DFT results

When Li2PtSb [F-43m] is calculated with DFT-HSE06, the volume is 16 Å³ per atom.

When In$_{2}$Sc$_{2}$Zr [I4/mmm] is calculated with SevenNet-l3i5 (machine-learned potential) (remark: without LO-TO splitting), the highest zone-center phonon frequency is 161 cm⁻¹.

When Ta$_{3}$TiW$_{2}$C$_{3}$ [P3m1] is calculated with DFT-PBEsol (remark: without LO-TO splitting), the highest zone-center phonon frequency is 678 cm⁻¹.

When MgPb$_{2}$I$_{6}$ [C2/m] is calculated with HSE06+D3(BJ), the mean electron effective mass is 0.38 electron masses.

When ordered Cd$_{0.5}$Zn$_{0.5}$Te [Pmc2$_{1}$] (+3% shear strain between [100] and [001]) is calculated with DFT-PBEsol, the theoretical band gap is 0.9 eV.

When GeNb$_{3}$C$_{3}$Sn [Pmm2] is calculated with rVV10, the density of states within about 0.2 eV of the Fermi level is 0.502 states/eV per atom.

We ran HISS on MgZr$_{2}$Rh [P4mm] (at 3 GPa) and found that its theoretical band gap is 0.0 eV.

We ran DFT-PBEsol on Ag$_{2}$ZnSiO$_{4}$ [Pc] (+1.5% biaxial strain in the (001) plane) and found that its energy relative to the unstrained cell is 1.898 meV/atom and its mean in-plane stress, positive in tension is 1.593 GPa.

When SrNiCuGa [R3m] is calculated with rVV10, the volume is 21 Å³ per atom.

When Li$_{4}$BaSb$_{2}$ [R$\bar{3}$m] is calculated with DFT-r2SCAN, the mean electron effective mass is 0.41 electron masses.

When KBaTi$_{2}$O$_{6}$ [Fm$\bar{3}$m] is calculated with GAM (remark: doubtful), the longitudinal speed of sound in a polycrystal is 7.460 km/s, the transverse speed of sound in a polycrystal is 4.317 km/s and the elastic Debye temperature is 607.3 K.

We ran DFT-PBEsol on La$_{4}$NiPt$_{3}$Si$_{4}$ [C2] and found that its lowest optical phonon at the zone centre (negative if imaginary) is 62.47 cm⁻¹.